Calculated properties

r²SCAN+rVV10 on r²SCAN geometries run on surface of amorphous InGaZnO4, initially bare, with 6.0 HF per nm² added, recoil ejection of F from the surface, F launched straight out along the surface normal, 1×F-Zn + 1×F-In bonds, 0.38 Å under the highest atom, A = 1.16 nm², T = 0 K (remark: not checked against measurements; a learned potential made the glass) finished: neutral F removal energy at frozen geometry = 5.78 eV
HSE06-D3(BJ) run on bare α-Al2O3(0001) slab, band of the antisymmetric Al-O stretch of O bonded to three Al and Mo (the higher in wavenumber of 2 such; one mode per cell) at the reacting site after the step MoF6 → MoF5* + F*, supercell cross-section 1.4 nm² (remark: not checked against measurements; the product may have lower forms) finished: infrared band strength per cell for out-of-plane polarisation = 1.3 km/mol
r2SCAN meta-GGA run on hydroxylated monoclinic HfO2(-111), with 2.3 terminal OH, 2.3 bridging OH and 2.3 H2O per nm², recoil ejection of H2O from the surface, kick along the outward normal to the group H2O as a whole, which has 1 O-Hf bond to the surface and whose O lies 0.25 Å below the highest atom, 1.31 nm² cell at 0 K (remark: on a coarse k-mesh that may miss the band edges) finished: calculated pre-recoil slab bandgap = 4.93 eV
r2SCAN meta-GGA run on amorphous indium gallium zinc oxide with an atomic ratio of In:Ga:Zn = 1:4:1, Zn atom (bonded to 5 O; 3.32 Å from the defect) at interstitial H (charge -1; as a hydroxyl; nearest metals Ga at 2.5 Å, In at 2.7 Å, In at 2.8 Å, In at 3.2 Å and Ga at 3.2 Å) (remark: not checked against measurements; a learned potential made the glass; metals trap two of the electrons, and in HSE06 such forms are almost never as stable as charge +1; without the cell's charged background, about 0.2 eV higher per unit of positive charge; with the core hole its sign may differ) finished: Zn 1s binding energy shift in the initial-state approximation, relative to the Zn mean in the pristine film = -0.28 eV, initial-state chemical shift of the Zn 1s XPS binding energy from the same atom's defect-free value = -0.24 eV
DD-PBE0 on HSE06 geometries run on w-aluminium nitride, Y incorporated on the Al sublattice, charge +1, spin 1/2, about Cs symmetry, nucleus: N with 4 Al at 1.85 to 1.91 Å, 2.78 Å from the atom with the most spin, mean of 2 alike finished: isotropic hyperfine parameter A_iso of ¹⁴N = 2.88 MHz, axial part b of the ¹⁴N hyperfine interaction (A∥ = a_iso + 2b) = 3.89 MHz, e²Qq/h (¹⁴N) = 0.20 MHz, spin-up minus spin-down electron count in the atom's Voronoi cell = 0.068 electrons
r2SCAN meta-GGA run on Zr impurity in the (111) Σ7 twist grain boundary of FCC Cu, Γ = 1/1.16 atoms/nm² (remark: not checked against measurements) finished: E_seg^FS (substitutional site in bulk Cu → most stable site on either fracture surface, negative = bound) = -0.38 eV
LAK with a full core hole on r²SCAN geometries run on amorphous indium zinc oxide with an atomic In:Zn ratio of 5:1, O atom (neighbours In at 2.09 Å (which has 6 O), In at 2.09 Å (6 O), In at 2.13 Å (6 O)), defect-free quenched configuration #1, spectral broadening 1 eV, measured ZnO peak used as the energy calibration standard (remark: such values missed their lab check; a learned potential made the glass) finished: photon energy at which the O K-edge absorption cross section first reaches 0.25 Mb = 531.27 eV, O K-edge XAS centroid (528–548 eV) = 537.96 eV, O K-edge XAS peak position (1st of 2 peaks) = 533.1 eV, E_peak (O K-edge XAS, 2nd of 2 peaks) = 537.4 eV
r²SCAN on HSE06 geometries run on 4H-carborundum, Ge incorporated on the Si sublattice paired with B incorporated on the C sublattice, 4H polytype, charge +1, spin 1, on the hexagonal site of Si and the quasi-cubic site of C, about C1 symmetry, nucleus: C with 3 Si at 1.88 to 1.89 Å and 1 Ge at 1.96 Å, 3.18 Å from the atom with the most spin (remark: the ground state is unsure; in a test radical the isotropic part was over 25% off the all-electron value) finished: isotropic ¹³C hyperfine coupling constant = 10.0 MHz, axial component b of the carbon-13 hyperfine tensor (A∥ = a + 2b) = 5.20 MHz
r²SCAN+rVV10//rev-vdW-DF2 run on reaction Hf(NH2)(Cp)* → Hf(Cp)* + NH2* on Hf/N-terminated HfN(100) (remark: the same calculation in rev-vdW-DF2 missed its lab check) finished: forward activation barrier from the adsorbed reactant = 1.53 eV
r²SCAN with a full core hole run on amorphous indium gallium zinc oxide with an atomic ratio of In:Ga:Zn = 2:3:1, O atom (of a hydroxyl; neighbours Ga at 1.86 Å (which has 4 O), In at 2.11 Å (6 O); H at 1.023 Å; 1.02 Å from the defect) at interstitial H (charge +1; as a hydroxyl; nearest metals Ga at 2.3 Å, In at 2.6 Å, In at 2.7 Å, In at 2.9 Å and In at 2.9 Å) (remark: such values missed their lab check; a learned potential made the glass) finished: ΔE_onset (O K-edge XAS, relative to the same atom without the defect) = 1.22 eV, defect-induced shift of the same atom's O K-edge absorption centroid = 0.91 eV
HSE06 hybrid DFT run on cubic diindium trioxide, interstitial H atom paired with Zn incorporated on the In sublattice, 6-fold O-coordinated In site, mean distance 2.19 Å, total magnetic moment 1 μB for q = +1 and 0 μB for q = 0, metastable configuration for q = +1 (remark: from an extrapolated curve; such values missed their lab check) finished: reorganisation energy λ for q = +1, starting at the q = 0 equilibrium geometry = 0.50 eV, HR factor, q = +1, starting at the q = 0 geometry = 11
r2SCAN meta-GGA run on 3C-SiC (F-43m) with Tl on 3.12% of the Si sites (1.5×10²¹ cm⁻³), periodic array of neutral dopants, at the undoped r2SCAN lattice, no spin-orbit coupling (remark: not checked against measurements; its carriers are neither clearly free nor bound; the valence band edge is ill-defined) finished: calculated majority-spin in-gap impurity band centroid above the valence band edge = 0.09 eV, calculated bottom of the majority-spin impurity band in the band gap, measured from the valence band maximum = -0.04 eV, calculated energy from the top of the valence band to the top of the majority-spin impurity band within the bandgap = 0.20 eV, occupation of the spin-up (majority) impurity band in the bandgap = 98 %, Tl contribution to the majority-spin impurity band in the band gap = 12 %, degree of localisation of the majority-spin in-gap impurity band on the atoms neighbouring Tl = 29 %
HSE06+D3(BJ) run on O vacancy near the interface of amorphous Al2O3 on monolayer WSe2, molecular O2 reference state, Fermi level at Ev of the WSe2 monolayer, site bonded to 3 Al lying 2.1 Å into amorphous Al2O3 from interface 1 (remark: one site in one model; not checked against measurements) finished: formation energy for a defect charge of +1 = 4.72 eV, formation energy for a defect charge of 0 = 5.98 eV
r²SCAN+rVV10 run on amorphous SiO2 surface model (OH coverage = 4.1 nm⁻²), band of the Si-O stretch of OH bonded to Si (mixed with the motion of the slab's own bonds; the 2nd highest in wavenumber of 3 such; 2 modes per cell) at the reacting site after the step O-H* + HfCl4 → O-HfCl3* + HCl, supercell cross-section 1.5 nm² (remark: such values missed their lab check in r2SCAN+rVV10; one small patch, and a learned potential made the glass; the product may have lower forms) finished: ν̃_harm of the band's lowest-wavenumber component = 970 cm⁻¹, highest harmonic frequency in the band = 1001 cm⁻¹, harmonic vibrational frequency for an electric field normal to the surface = 989 cm⁻¹, IR frequency in the harmonic approximation, with the E-field along the surface = 970 cm⁻¹
r²SCAN+rVV10//rev-vdW-DF2 run on Ir(CH2CHCH2)3* dissociation into Ir(CH2CHCH2)2* and CH2CHCH2* on H-precovered Ir(211) (5.5 H/nm²), cell cross-section 1.82 nm^2 (remark: the same calculation in rev-vdW-DF2 missed its lab check on clean surfaces' barriers; any barrier to entering the layer is left out) finished: transition-state energy referenced to the vapour-phase reactant = -4.09 eV
r2SCAN meta-GGA run on InSb (space group F-43m) doped with 2.3×10²⁰ cm⁻³ Mg occupying 1.56% of the In sublattice, periodically arranged neutral impurities, cell dimensions from r2SCAN+rVV10 for the undoped crystal, no spin-orbit interaction (remark: the same calculation in HSE06 missed its lab check) finished: calculated doping-induced band gap change between the host-like band edges = 0.029 eV